Within r²SCAN+U, Rb2Ba2V3F12 (space group R-3m) is found to have a mean atomic volume of 16 Å³ per atom.
Ca3 La2 O12 W2 (space group R-3, rhombohedral) was studied in PBE, where its mean atomic volume equals 14 Å³ per atom.
B4 Nb2 Ni1 Zr1 (space group Pmmm, orthorhombic) was studied in r2SCAN, where its mean atomic volume equals 11 Å³ per atom.
Within r2SCAN, Cu1 F6 Mn1 (space group Imma, orthorhombic) is found to have a mean atomic volume of 16 Å³ per atom.
Within r2SCAN, Li5 Mn2 N8 Sr4 (space group C2, monoclinic) is found to have a mean atomic volume of 13 Å³ per atom.
Within r²SCAN+rVV10, Ac2TlSb4 (space group P-4m2) is found to have a mean atomic volume of 33 Å³ per atom.
Mo3 Nb2 O14 (space group Cm, monoclinic) was studied in r2SCAN, where its mean atomic volume equals 14 Å³ per atom.
Ge1 Li7 Sn1 (space group Cmmm, orthorhombic) was studied in PBE, where its mean atomic volume equals 16 Å³ per atom.